We ran HSE06 on the boron–hydrogen complex (B_Si–H_i) in β-silicon nitride (total magnetic moment 1 μB for q = -1 and 0 μB for q = -2, metastable configuration at q = -2) (remark: one charge is never the lowest (negative U); it has rearranged away from the named sites; the pair isn't bound at some charges; one vibration describes it poorly; from an extrapolated curve; such barriers missed their lab check, and real ones can be far lower) and found that its classical activation energy for hole capture at charge -2, from the CC diagram is 0.62 eV.

We ran HSE06 on an interstitial iridium atom in monoclinic hafnium oxide (total magnetization (μB): 0 for q = +1, 1 for q = 0) (remark: one charge is never the lowest (negative U); the carrier changes its orbital on the way; the host also self-traps holes; such barriers missed their lab check, and real ones can be far lower) and found that its classical activation energy for hole capture at charge 0, from the CC diagram is 2.34 eV.

When the scandium–vacancy complex (Sc_Ga–V_N) in gallium nitride (total magnetic moment 0 μB for q = +3 and 1 μB for q = +2, metastable configuration at q = +3) is calculated with HSE06 (remark: the pair isn't bound at some charges; such barriers missed their lab check, and real ones can be far lower), the electron capture barrier Eb (classical, CCD, initial charge state q = +3) is 2.08 eV, the Eb (Marcus), electron capture, q = +3 is 1.88 eV, the classical activation energy for hole capture at charge +2, from the CC diagram is 0.11 eV and the Marcus barrier for hole capture in charge state +2 is 0.11 eV.

We ran r²SCAN on silicon incorporated on the zirconium sublattice in monoclinic zirconia (P2_1/c) (total magnetic moment 1 μB for q = +1 and 0 μB for q = 0, metastable configuration at q = +1) (remark: the host also self-traps holes; from an extrapolated curve; such barriers missed their lab check, and real ones can be far lower) and found that its classical activation energy for hole capture at charge 0, from the CC diagram is 0.25 eV and its Marcus barrier for hole capture in charge state 0 is 0.27 eV.

When the carbon–hydrogen complex (C_Si–H_i) in silicon (total magnetization (μB): 0 for q = +1, 1 for q = 0) is calculated with r²SCAN (remark: one charge would lose its carrier to a band; such barriers missed their lab check, and real ones can be far lower), the classical activation energy for hole capture at charge 0, from the CC diagram is 0.03 eV and the Marcus barrier for hole capture in charge state 0 is 0.03 eV.

When rhenium incorporated on the silicon sublattice in 4H-silicon carbide (at the k site of Si, total magnetic moment 1 μ_B for q = +2 and 2 μ_B for q = +1) is calculated with DD-r2SCAN (remark: such barriers missed their lab check, and real ones can be far lower), the classical activation energy for hole capture at charge +1, from the CC diagram is 0.01 eV and the Marcus barrier for hole capture in charge state +1 is 0.01 eV.

When beryllium incorporated on the silicon sublattice in low quartz (silica) (total magnetization (μB): 0 for q = 0, 1 for q = -1) is calculated with HSE06 (remark: the spin is unsure; a lower electronic state was found; one vibration describes it poorly; such barriers missed their lab check, and real ones can be far lower), the classical activation energy for hole capture at charge -1, from the CC diagram is 0.02 eV.

We ran r²SCAN on platinum incorporated on the gallium sublattice in monoclinic gallium oxide (Ga site in a shell of 6 O, mean radius 2.00 Å, charge states 0 and -1 with net moments of 1 μB and 0 μB respectively) (remark: one charge would lose its carrier to a band; such barriers missed their lab check, and real ones can be far lower) and found that its electron capture barrier Eb (classical, CCD, initial charge state q = 0) is 0.53 eV.

We ran r²SCAN on tungsten incorporated on the hafnium sublattice in monoclinic HZO (Pc) (total magnetization (μB): 0 for q = +2, 1 for q = +1) (remark: from an extrapolated curve; such barriers missed their lab check, and real ones can be far lower) and found that its electron capture barrier Eb (classical, CCD, initial charge state q = +2) is 0.47 eV.

When Br on O's site in alpha-Al2O3 (R-3c) (net spin 1 μB at charge 0 and 0 μB at charge -1) is calculated with DD-r2SCAN (remark: one charge is never the lowest (negative U); such barriers missed their lab check, and real ones can be far lower), the electron capture barrier Eb (classical, CCD, initial charge state q = 0) is 0.01 eV and the Eb (Marcus), electron capture, q = 0 is 0.01 eV.

When an interstitial boron atom in zinc-blende SiGe (ordered alloy, total magnetic moment 0 μB for q = +1 and 1 μB for q = 0, metastable configuration for q = 0) is calculated with r²SCAN (remark: one charge is never the lowest (negative U); the carrier changes its orbital on the way; such barriers missed their lab check, and real ones can be far lower), the classical activation energy for hole capture at charge 0, from the CC diagram is 0.33 eV.

When Si on Ga's site next to a vacancy of O in InGaZnO4 (P2/m) (with its cations ordered, on the O site with 2 Ga + 2 Zn neighbours at a mean 1.99 Å, net spin 1 μB at charge +2 and 0 μB at charge +1, in a metastable form at charge +2) is calculated with r²SCAN (remark: one charge is never the lowest (negative U); the pair isn't bound at some charges; such barriers missed their lab check, and real ones can be far lower), the electron capture barrier Eb (classical, CCD, initial charge state q = +2) is 0.00 eV, the Eb (Marcus), electron capture, q = +2 is 0.00 eV, the classical activation energy for hole capture at charge +1, from the CC diagram is 0.05 eV and the Marcus barrier for hole capture in charge state +1 is 0.04 eV.